DFT results

According to mTASK, Al8P5Bi3 [Amm2, orthorhombic] has a computed energy gap of 1.06 eV.